With HSE06, we obtain for TeO3 (P321) (carriers: electrons) a minimum eigenvalue of the electron effective mass tensor at the HSE06 level of 0.32 m_e, a HSE06 electron effective mass along the heaviest direction of 4.09 m_e, an assured m*_DOS,e (HSE06) of 0.49 m_e, an electron complexity factor (HSE06) of 1.1, an assured Nv*K* for electrons (HSE06) of 1.1 and a smallest HSE06 direct gap between the first and second conduction bands near the band edge of 0.65 eV.